Simulation summary

Ge3Si (space group #156), biaxial ε∥ = -3%, (0001) plane by PW91 → E(ε) − E(0) 24.02 meV atom⁻¹, average in-plane stress (σxx + σyy)/2 (tensile > 0) -5.897 GPa
Si2N2O (space group Cmc21), -4.5% biaxial strain in the (010) plane by DFT (PBEsol) → E(ε) − E(0) 47.75 meV atom⁻¹, average in-plane stress (σxx + σyy)/2 (tensile > 0) -14.04 GPa
Al2PAs (space group #160), [0001]–[1-100] shear strain: +3.6% by BLYP → E(ε) − E(0) 3.653 meV atom⁻¹, shearing stress 1.403 GPa
CaCu5-type LaCo5, -1% [1-100] uniaxial strain by PET-OMat-S (machine-learned potential) → E(ε) − E(0) 0.263 meV atom⁻¹, uniaxial stress (tension positive) -0.696 GPa